Crystal	Symmetry	System	Functional	Remark	Result
HfS2	P-3m1	1T polytype, in shear on (0001) along [-1100], other stresses relaxed	r²SCAN+rVV10	the indices depend on the axes' setting, which may be turned 180° about c from the usual one	lowest vibrational frequency of a small supercell strained 10.5% in shear (rigid translations removed, imaginary shown as negative) 1.34 THz
cubic gold	Fm-3m, no. 225	sheared along [1-10] on (111), cell otherwise free to relax	DFT (r2SCAN)	-	lowest vibrational frequency of a small supercell strained 7% in shear (rigid translations removed, imaginary shown as negative) 1.06 THz
hexagonal germanium	P6_3/mmc, no. 194	hexagonal-diamond structure, in tension along [0001], other stresses relaxed	DFT (r2SCAN)	-	minimum phonon frequency over q-points commensurate with a small supercell at a tensile strain of 15% (excluding acoustic modes at Γ, imaginary given as negative) 1.56 THz
hexagonal zinc oxide	P6_3mc, no. 186	hexagonal wurtzite, compressive loading parallel to [2-1-10], cell otherwise free to deform	DFT (r2SCAN)	-	lowest normal-mode frequency of a small supercell at 12% compression strain (center-of-mass translations omitted, negative for an unstable mode) 1.56 THz
BN	P63mc	wurtzite structure, in shear on (0001) along [2-1-10], other stresses relaxed	DFT (r2SCAN)	-	lowest vibrational frequency of a small supercell strained 28% in shear (rigid translations removed, imaginary shown as negative) 6.11 THz
cubic tungsten	Pm-3n, no. 223	A15-type structure, fully relaxed shear deformation in the (001)[110] system	DFT (r2SCAN)	past the first instability in r2SCAN	lowest vibrational frequency of a small supercell strained 28% in shear (rigid translations removed, imaginary shown as negative) -1.21 THz
AuAl2	Fm-3m	fluorite-type structure, in shear on (001) along [110], other stresses relaxed	DFT (r2SCAN)	past the first instability in r2SCAN	lowest vibrational frequency of a small supercell strained 14% in shear (rigid translations removed, imaginary shown as negative) 1.15 THz; lowest vibrational frequency of a small supercell strained 22.8% in shear (rigid translations removed, imaginary shown as negative) -0.47 THz
cubic gallium arsenide	F-43m, no. 216	sheared along [1-10] on (111), cell otherwise free to relax	DFT (r2SCAN)	-	lowest vibrational frequency of a small supercell strained 28% in shear (rigid translations removed, imaginary shown as negative) 1.27 THz
ZrO2	Pca21	polar orthorhombic structure, axes b < c < a, in tension along [010], other stresses relaxed	DFT (r2SCAN)	-	minimum phonon frequency over q-points commensurate with a small supercell at a tensile strain of 12.5% (excluding acoustic modes at Γ, imaginary given as negative) 1.08 THz
Mo3Al	Pm-3n	Cr3Si-type structure, in tension along [100], other stresses relaxed	DFT (r2SCAN)	-	minimum phonon frequency over q-points commensurate with a small supercell at a tensile strain of 12.5% (excluding acoustic modes at Γ, imaginary given as negative) 2.68 THz; minimum phonon frequency over q-points commensurate with a small supercell at a tensile strain of 17.5% (excluding acoustic modes at Γ, imaginary given as negative) 1.23 THz
tetragonal titanium aluminide	P4/mmm, no. 123	CuAu-type (L1_0), uniaxial strain along the (110) plane normal, no lateral relaxation	DFT (r2SCAN)	past the first instability in r2SCAN	minimum phonon frequency over q-points commensurate with a small supercell at a tensile strain of 12% (excluding acoustic modes at Γ, imaginary given as negative) -2.08 THz; minimum phonon frequency over q-points commensurate with a small supercell at a tensile strain of 21% (excluding acoustic modes at Γ, imaginary given as negative) -2.90 THz
tetragonal tin	I4_1/amd, no. 141	tI4 white-tin structure, shear on (010) along [001], others relaxed	DFT (r2SCAN)	-	lowest vibrational frequency of a small supercell strained 7% in shear (rigid translations removed, imaginary shown as negative) 0.97 THz